Computed values

Q: What does SCAN give for Bi1 Mn1 O6 Sb1 (space group P312)?
A: The DOS within ~0.4 eV of EF is 0.135 states/eV per atom, the spin polarization around the Fermi energy is 92.19 % and the largest on-site spin moment is 4.512 μ_B.

Task: estimate the HSE03 result for Fe3 Ga1 Si2 (space group P6/mmm).
Answer: DOS within ~0.4 eV of EF 0.302 states/eV per atom and largest on-site spin moment 2.615 μ_B

Q: What does rMS-RPBEl give for C6 Nb2 Si3 Ta1 (space group P3m1)?
A: The DOS within ~0.4 eV of EF is 0.307 states/eV per atom.

Q: What does DFT (LDA) give for Cu10 In1 Sn1 (space group C2/m) (-0.8% biaxial strain in the (010) plane)?
A: The DOS within ~0.4 eV of EF is 0.276 states/eV per atom.

Q: What does DFT-PBEsol give for Ag2Sn (space group Cmcm)?
A: The DOS within ~0.4 eV of EF is 0.305 states/eV per atom and the highest zone-center phonon frequency of the computed cell is 141.9 cm⁻¹.

Task: estimate the DFT-HSE06 result for Al1 Ni1 Rh1 Zn1 (space group Imm2).
Answer: DOS within ~0.4 eV of EF 0.313 states/eV per atom

Q: What does DFT-HSE06 give for Ca1 In6 Mg1 Sc4 (space group C2/m)?
A: The DOS within ~0.4 eV of EF is 0.519 states/eV per atom, the highest zone-center phonon frequency of the computed cell is 246.8 cm⁻¹ and the E_mix (ref. MgSc2In3 and CaSc2In3, both Cmmm) is 14.17 meV/atom.

Q: What does DFT (LDA) give for ordered MnSe0.125Te0.875 (space group P3m1) (on the lattice of Zn8SeTe7)?
A: The DOS within ~0.4 eV of EF is 0.735 states/eV per atom, the spin polarization around the Fermi energy is -68.59 % and the largest on-site spin moment is 4.730 μ_B.

Q: What does HISS give for Mo1 Ni10 V1 (space group P-1)?
A: The DOS within ~0.4 eV of EF is 0.506 states/eV per atom.

Q: What does DFT (LDA) give for hcp Re?
A: The DOS within ~0.4 eV of EF is 0.842 states/eV per atom.

Q: What does AM05 give for Au2 Mg1 Mn2 Sn1 (space group Imm2) (remark: not the ground state)?
A: The DOS within ~0.4 eV of EF is 0.711 states/eV per atom, the spin polarization around the Fermi energy is -47.94 % and the largest on-site spin moment is 3.732 μ_B.

Q: What does r2SCAN+rVV10 give for Mo2 Te8 Ti1 W1 (space group Pmm2)?
A: The DOS within ~0.4 eV of EF is 0.440 states/eV per atom.